Simulation summary

CoNiAs (F-43m), (110) surface, 9.5 Å film by HSE03 → computed VBM–CBM gap 0.0 eV
Hg3Zn2S5 (Cm, #8) by PET-OMat-S (machine-learned potential) → formation enthalpy -0.4 eV per atom
RuIr2Si2 (P-3m1, #164), (10-11) surface plane, 11.4 Å film by WC (remark: doubtful: it includes the strain energy of another functional's geometry) → surface formation energy 2.3 J/m2
Hf2Zr3Se4Te6 (Cm, #8) by rev-vdW-DF2 (remark: doubtful: it includes the strain energy of another functional's geometry) → formation enthalpy -1.1 eV per atom